Simulation summary

[r²SCAN on HSE06 geometries] monoclinic HfO₂, complex formed by an indium-for-hafnium substitution and a nitrogen-for-oxygen substitution, charge +1, spin 1/2, on the O site with 3 Hf at a mean 2.08 Å, about C1 symmetry, nucleus: O with 1 N at 1.39 Å and 3 Hf at 2.24 to 2.29 Å, 1.39 Å from the atom with the most spin (remark: in a test radical the isotropic part was over 25% off the all-electron value): isotropic ¹⁷O HFCC = -23.4 MHz, anisotropic part b of the ¹⁷O hyperfine interaction (A∥ = a_iso + 2b) = -20.6 MHz